Calculated properties

ScMgB in #164 was studied in r2SCAN, where its B_0 equals 77 GPa.
Gd₄Al₄O₁₁ in #1 was studied in r2SCAN, where its Weiss temperature equals -7.3 K.